{"formula": "Si", "sg": "Fd3̄m, No. 227", "case": "periodically ordered alloy containing 1 Te_Si per 16 Si lattice sites, neutral Si15Te cell of symmetry F-43m, in shear on (111) along [11-2], other stresses relaxed", "xc": "RPBE", "shear component of the Cauchy stress at an imposed shear strain of 1.4% [GPa]": 0.45, "shear component of the Cauchy stress at an imposed shear strain of 3.5% [GPa]": 1.03, "shear component of the Cauchy stress at an imposed shear strain of 7% [GPa]": 1.71, "shear component of the Cauchy stress at an imposed shear strain of 10.5% [GPa]": 2.31, "shear component of the Cauchy stress at an imposed shear strain of 14% [GPa]": 2.93, "shear component of the Cauchy stress at an imposed shear strain of 17.5% [GPa]": 3.50}
{"formula": "AlN", "sg": "P63mc", "case": "wurtzite structure, in shear on (10-10) along [0001], other stresses relaxed", "xc": "RPBE", "shear component of the Cauchy stress at an imposed shear strain of 21% [GPa]": 21.4, "shear component of the Cauchy stress at an imposed shear strain of 24.5% [GPa]": 24.1}